First-principles data

compound & symmetry & system & method & log10 of the K tracer diffusion coefficient (or its upper bound) at 800 K with 2% K vacancies, from MD with a universal interatomic potential [cm²/s] & log10 partial ionic conductivity of potassium at 800 K with 2% of K sites unoccupied (MD with a universal ML force field, value or upper bound) [S/cm] & activation energy for K diffusion with 2% K vacancies from MD with a universal potential [eV] \\
\hline
KCuS & Pnma & element: K, temperature: 800, vacancies: 2 & PET-MAD, by classical dynamics & -5.85 & -1.20 & 0.28 \\